Simulation summary

Mn3(SeO3)4 [P21/c] / r2SCAN+U+rVV10 / E_form -1.32 eV/atom
ordered Hf0.5Zr0.5S3 [Pm] / rev-vdW-DF2 / E_form -1.31 eV/atom
BaCu2S2 [I41/amd] / DFT (r2SCAN) / E_form -1.08 eV/atom
Ag2IrF6 [C2/m] / DFT (r2SCAN) / E_form -1.49 eV/atom
LaPd7Cu5 [Imm2] / DFT (r2SCAN) / E_form -0.34 eV/atom
La5B2N6 [C2/m] / r2SCAN+rVV10 / E_form -1.60 eV/atom
Li2Er2B2SeO10 [P21/c] / DFT (r2SCAN) / E_form -2.55 eV/atom
InZr4N3 [P63/mmc] / DFT (r2SCAN) / E_form -1.59 eV/atom
In2AlN3 [Cm] / DFT (r2SCAN) / E_form -0.52 eV/atom
RbNa2VO4 [P21/m] / r2SCAN+U / E_form -2.27 eV/atom
Ba2CuScO4 [P4/mmm] / DFT (r2SCAN) / E_form -2.80 eV/atom
YGe3 [Cmcm] / r2SCAN+rVV10 / E_form -0.51 eV/atom
MgHfB4 [P6/mmm] / DFT (r2SCAN) / E_form -0.61 eV/atom
ZnHfN2 [P3m1] / DFT (r2SCAN) / E_form -1.19 eV/atom
Y4GeS3 [I4/mmm] / DFT (r2SCAN) / E_form -2.04 eV/atom
ZnInGaS4 [I-4] / DFT (r2SCAN) / E_form -0.86 eV/atom
NdPd2O4 [I41/a] / DFT (r2SCAN) / E_form -1.75 eV/atom
Rb4BaF5 [I4/m] / DFT (r2SCAN) / E_form -2.87 eV/atom
CdIn2Se4 [P-42m] / r2SCAN+rVV10 / E_form -0.71 eV/atom
La4Fe3IrSi4 [P-4m2] / DFT (r2SCAN) / E_form -0.59 eV/atom
TiSiO4 [I41/amd] / hybrid DFT (HSE06) / E_form -2.91 eV/atom
Bi2CuO4 [P4/ncc] / DFT (r2SCAN) / E_form -1.16 eV/atom
Pd6Ag3Ge [C2/m] / DFT (r2SCAN) / E_form -0.19 eV/atom
ordered Mg0.2Cd0.8Te0.2S0.8 [I-4] / r2SCAN+rVV10 / E_form -0.88 eV/atom
LiTaTeO6 [R3] / DFT (r2SCAN) / E_form -2.10 eV/atom
BaCo2Si2O7 [C2/c] / r2SCAN+U / E_form -2.61 eV/atom
Ba4UN4 [C2] / DFT (r2SCAN) / E_form -0.95 eV/atom
CuInSiS4 [I-4] / r2SCAN+rVV10 / E_form -0.70 eV/atom
ordered CuIn0.5Al0.5O2 [P-3m1] / hybrid DFT (HSE06) / E_form -1.59 eV/atom
Sr2PdCd3 [Cm] / DFT (r2SCAN) / E_form -0.45 eV/atom
HoMn2Si2 [I4/mmm] / DFT (r2SCAN) / E_form -0.64 eV/atom
FeIrO4 [P2/c] / DFT (r2SCAN) / E_form -1.14 eV/atom